Li3SbSe2Te2 [Cmm2, No. 35] by MACE-MPA-0 (machine-learned potential) → formation energy -0.62 eV/atom
Mg2SnGeS6 [R3, No. 146] by LDA (remark: doubtful: it includes the strain energy of another functional's geometry) → formation energy -0.84 eV/atom
WO3 [P4/nmm], +1.5% shear strain between [001] and [110] by HSE06 (remark: without LO-TO splitting) → highest zone-center phonon frequency 1078 cm-1
tantalum arsenide [I4_1md, No. 109], shear strain of +4.5% between the [001] and [110] directions by LDA → lowest optical phonon at the zone centre (negative if imaginary) 126.9 cm⁻¹